{"compound": "HfNb2MnP2", "space_group": "Pmn21, No. 31", "method": "MACE-MPA-0 (machine-learned potential)", "atomic volume [Å³ per atom]": 15.1}
{"compound": "Sc4AlN5", "space_group": "C2/m", "system": "(110) surface, 8.8 Å film", "method": "SCAN", "remark": "doubtful: it includes the strain energy of another functional's geometry", "surface energy σ [J/m²]": 3.03}
{"compound": "CdMg2ZnO4", "space_group": "Amm2, No. 38", "system": "point defect In_Zn, substitution level 1/4", "method": "MACE-MPA-0 (machine-learned potential)", "substitution energy E_sub [eV]": 0.35}
{"compound": "MoS2 (molybdenum disulfide)", "system": "point defect Sb_S in a sheet, doped with 4.17% antimony", "method": "DFT (PBEsol)", "remark": "doubtful", "work function Φ [eV]": 5.52}
{"compound": "Cu2TeSe", "space_group": "P3m1", "method": "DFT (PBEsol)", "atomic volume [Å³ per atom]": 21.4}
{"compound": "In2AlNSb2", "space_group": "I-4m2, No. 119", "method": "DFT (PBEsol)", "DOS within ~0.2 eV of EF [states/eV per atom]": 0.317}
{"compound": "ZrGeTe4", "space_group": "Cmc21, No. 36", "system": "(110) face, 7.7 Å thick film", "method": "DFT-LDA", "electron affinity (EA) [eV]": 4.57}
{"compound": "InGaAlAs3", "system": "(11-20) film, about 8 Å thick (on the ordered crystal's own axes)", "method": "DFT-LDA", "ionization potential (IP) [eV]": 5.28}
{"compound": "I-copper tungsten sulfide", "system": "two-dimensional structure, 3L", "method": "PBE+D3(BJ)", "me* [m₀]": 0.75}
{"compound": "Cu2ZnSnS4", "space_group": "I-4", "system": "neutral Sn-on-S antisite, 32-atom cell, from the pure elements", "method": "SevenNet-l3i5 (machine-learned potential)", "formation enthalpy [eV]": 1.81}
{"compound": "HfRe2", "space_group": "P63/mmc, No. 194", "system": "(10-10) face, 9.0 Å thick film", "method": "DFT (PBEsol)", "mean nearest-neighbour (NN) spacing [angstrom]": 2.660, "height difference between the highest and lowest nuclei in the film [angstrom]": 7.286, "smallest interatomic separation [angstrom]": 2.483}
{"compound": "SnO2 (tin dioxide)", "system": "thin film exposing the (001) face, thickness ~8 Å, Se replacing the outermost O atoms", "method": "HSE06+D3(BJ)", "electron affinity (EA) [eV]": 5.10}